Simulation summary

Q: What does DFT-HSE06 give for Lu substituting for Ag in chalcopyrite AgGaSe2 [I-42d] (1 in 8)?
A: The calculated largest eigenvalue gap in the neighborhood of the Fermi level is 1.191 eV and the calculated electronic gap between occupied and empty levels is 0.000 eV.
When undoped AgGaSe2 (chalcopyrite, I-42d) is measured, the band gap is 1.83 eV (300 K).